First-principles data

rev-vdW-DF2 predicts that Ti(NMe2)4 adsorbed on bare Ni(111) (coverage 1.20 per nm², intact) has a shortest adsorbate–surface Ti–Ni distance of 2.65 Å.